First-principles data

With HSE06 on r2SCAN geometries, we obtain for a Zn atom (bonded to 4 O; 3.10 Å from the defect) at interstitial H (charge +1; as a hydroxyl; nearest metals In at 2.6 Å, In at 2.6 Å, Ga at 2.8 Å, Zn at 3.1 Å and In at 3.1 Å) in InGaZnO4 in a low-density amorphous state at 5.53 g/cm³ (remark: such values missed their lab check; a learned potential made the glass; includes a lasting rearrangement of the glass) a quadrupole coupling C_Q of ⁶⁷Zn of 24.8 MHz.